DFT results

Task: estimate the rev-vdW-DF2 result for the reaction Zn(C2H5)2* → Zn(C2H5)* + C2H5* on Mo(110) precovered with 2.3 acac per nm² (1.75 nm² cell, acac: acetylacetonate) (remark: this method missed its lab check on clean surfaces' barriers; the layer has a lower arrangement that the search missed).
Answer: energy of the transition state relative to the gas-phase reactant -0.94 eV